First-principles data

| Compound | Space group | System | Functional | Remark | Result |
|---|---|---|---|---|---|
| product complex of the gas-phase ligand exchange Ir(hfac)(CO)2 + AlCl3 → IrCl(CO)2 + Al(hfac)Cl2 | - | singlet; hfac: hexafluoroacetylacetonate | ωB97X-D3(BJ) | - | entropy change from the isolated reactants at 298 K and 1 bar -168.0 J/(mol K); internuclear distance R(Ir–Cl) of the additional bond between the two reactant fragments 2.38 angstrom; Mayer bond order of the extra iridium–chlorine bond connecting the two reactant fragments 0.47; net Hirshfeld charge on the first reactant moiety 0.01 e |
| Al₈Mo₃ | C2/m, no. 12 | defect pair of C in an interstitial position and an Al vacancy, vacancy on the 4i Al site whose nearest neighbor is Al at 2.65 Å, cell with β = 101° | DFT-r2SCAN | not checked against measurements | formation energy above that of the most favorable C site, at the Al-rich extreme where the formation energy of a native defect falls to zero 2.29 eV; formation energy above that of the most favorable C site, at the Mo-rich extreme where the formation energy of a native defect falls to zero 1.25 eV; formation energy relative to the most stable C site, at the midpoint of the chemical potential range 1.77 eV |
| wurtzite AlN | P6₃mc, no. 186 | defect pair of Ga at the Al position and an Al vacancy, charge -1, spin 1, about C1 symmetry | PBEsol on HSE06 geometries | - | total spin population on the Al atoms 0.04 electrons; total spin population on the Ga atoms 0.00 electrons; total spin population on the N atoms 1.96 electrons |
| gaseous SiOCl | - | name: chlorooxosilicon | binary-encounter-Bethe (BEB) theory on G0W0 levels//ωB97X-D3(BJ) | not checked against measurements | incident electron energy at maximum ionization cross section 74 eV |
| H interstitial in amorphous In-Al-Zn-O (In:Al:Zn = 3:1:2) | - | mean over sites | HISS | a learned potential made the glass; not checked against measurements | level depth E_C − ε(+1/-1) with charge -1 limited to the hydride form -0.56 eV |
| amorphous In-Zn oxide (In:Zn = 1:5) | - | Zn atom (bonded to 4 O; 2.74 Å from the defect) at an O vacancy holding one H (charge +1; as H on metal; the missing O was bonded to 2 In and 2 Zn; nearest metals Zn at 1.9 Å, In at 2.2 Å, In at 2.4 Å, Zn at 2.7 Å and Zn at 3.6 Å) | HSE06 on r2SCAN geometries | such values missed their lab check; a learned potential made the glass | QCC C_Q for Zn-67 -26.2 MHz |
| amorphous Si2N2O with 1.7 NH2, 3.4 OH and 3.4 NH per nm² | - | Hf atom (bonded to 4 I, and to O of the surface) of intact adsorbed HfI4, coverage 0.85 per nm² | PBEsol ΔSCF on r2SCAN+rVV10 geometries | not checked against measurements; one small patch, and a learned potential made the glass; the surface is metastable, as it has a lower form; a bond of the surface opens; less sure for a transition metal in a compound | ΔE_B(Hf 4f7/2) relative to Hf bound to 4 I in HfI₄(g) -2.22 eV |
| the aqueous cleavage of the Mo-O bond of MoO2(OH)-OMoO2OH (a cluster model of MoO3) by HBr | - | 3 further explicit waters, etchant at 1 mol/L, its parts already together, a path on which the metal first binds the new group | ωB97M-V/C-PCM//B3LYP-D4 | this method missed its lab check; includes the metal's uptake of water; the metal may hold too few waters; forms with a further bridge, which can be much lower, were left out | ΔG(separated reactants → reactant complex) at 25 °C -24.8 kJ mol⁻¹; Gibbs free energy change from the separated reactants to the bond-intact intermediate bearing a new non-water ligand on the metal center at 25 °C -29.2 kJ mol⁻¹; Gibbs free energy change from the separated reactants to the product complex at 25 °C 6.1 kJ mol⁻¹ |
| otherwise saturated H/Si(001)-(2×1) surface | - | reaction SnH3* + H* → SnH2* + H2(g) (elimination from an adsorbed fragment; the group's H leaves with the other site's H) at the two atoms of one dimer (Si-SnH3 and Si-H), 2.36 nm² cell | r2SCAN+rVV10 | its k-points omit Γ, so the gap may be too wide | highest occupied level of the slab relative to the vacuum level before the reaction -5.41 eV; E_LUMO of the slab vs. vacuum (before the step) -3.43 eV |
| a 4-atom Mg cluster on monolayer MoTe2 | - | lowest form found, unreacted with the surface | r2SCAN+rVV10 | this method missed its lab check; the program warned about an electronic state | detachment energy of one atom to an isolated adatom 0.49 eV |
| MgO | Fm-3m | Al on Mg's site next to Ti on Mg's site, charge 0, spin 3/2, about C2v symmetry, nucleus: Ti with 6 O at 2.23 to 2.24 Å, part of the defect and with the most spin | DFT-HSE06 | transition-metal guests' couplings missed their lab check; much of the isotropic part may be the PAW potential's error; the orbital term is left out, and may be large | ⁴⁷Ti Fermi contact term a_iso 25.9 MHz |
| initially clean (100) surface of ZrN after 4.8 N per nm² have each been replaced by 2 O | - | removal of one surface atom as NO(g), 0.84 nm² cell | RPBE//r2SCAN+rVV10 | not checked against measurements; a rebuilt layer, which a real surface needn't reach; an upper bound | minimum removal energy over the sites sampled, any ligands coming from the surface 8.44 eV |